Simulation summary

1. polar orthorhombic (Pca21) ZrO2 with C on 1.56% of the anion sites and compensating vacancies on 1.56% of the O sites, stress-free, Zr32CO62 cell, uniform polarization reversal through the tetragonal structure: r²SCAN+rVV10 mean anion displacement relative to the cations 0.493 Å, average effective charge carried by an anion during switching -2.02 e